Calculated properties

Crystal	Space group	Case	Theory	Total spin-up minus spin-down population of the Ge atoms [electrons]	Total spin-up minus spin-down population of the O atoms [electrons]	Total spin-up minus spin-down population of the Rh atoms [electrons]
rutile germanium dioxide	P42/mnm	substitutional Rh on the Ge site, charge 0, spin 1/2, about D2h symmetry	PBEsol on HSE06 geometries	-0.01	0.45	0.56